Computed values

TlNiRhCl6 in P312 | r2SCAN+U+rVV10 | electric field gradient (EFG) Vzz at rhodium nuclei 0.67 ×10²¹ V/m² | (Vxx − Vyy)/Vzz at the Rh site 0.00 | electric field gradient (EFG) Vzz at chlorine nuclei 15.8 ×10²¹ V/m² | (Vxx − Vyy)/Vzz at the Cl site 0.97 | magnitude of e²qQ/h at the Cl site 31.3 MHz | maximum chlorine nuclear quadrupole resonance (NQR) frequency 17.9 MHz
ZrRhIrSn in I-4m2 | DFT-r2SCAN | real relative permittivity (n² − k²) at 633 nm 12 | absorptive part ε2 of the complex permittivity for 633 nm light 21
Sr3Ga4Ge2 in C2/m | DFT-r2SCAN | ħω_p 2.88 eV | RMS Fermi velocity 5.32 ×10⁵ m/s | product of electrical resistivity ρ and carrier mean free path λ 32.9 ×10⁻¹⁶ Ω m² | minimum plasma frequency 2.62 eV | largest principal plasma frequency 3.31 eV | ρλ product along the best axis 24.9 ×10⁻¹⁶ Ω m²
ScTi2ZnC in P4/mmm | DFT-r2SCAN | mean atoms-in-molecules (AIM) basin volume for Sc 10.8 Å^3 | mean atoms-in-molecules (AIM) basin volume for Ti 12.1 Å^3 | mean atoms-in-molecules (AIM) basin volume for Zn 27.0 Å^3 | mean atoms-in-molecules (AIM) basin volume for C 15.0 Å^3
KPtPaSe3 in Cmcm | DFT-r2SCAN | electronic band gap at the r2SCAN level without SOC 0.49 eV
copper(I) selenide (Cu2Se) in P4212 | DFT-r2SCAN | formation energy -0.12 eV per atom [lab value: Cu2Se (α): formation enthalpy -59.3 kJ/mol (298.15 K, direct synthesis calorimetry)]
Na4PbPd3O8 in C2/m | DFT-r2SCAN | mean atoms-in-molecules (AIM) basin volume for Na 8.2 Å^3 | mean atoms-in-molecules (AIM) basin volume for Pb 13.8 Å^3 | mean atoms-in-molecules (AIM) basin volume for Pd 15.6 Å^3 | mean atoms-in-molecules (AIM) basin volume for O 13.5 Å^3
Sc5Ni2Ga5 in C2/m | DFT-r2SCAN | Sc 3d PDOS at EF (states/eV/Sc atom) 0.81 | Ni 3d PDOS at EF (states/eV/Ni atom) 0.75 | Ga 4s PDOS at EF (states/eV/Ga atom) 0.024 | Ga 4p PDOS at EF (states/eV/Ga atom) 0.49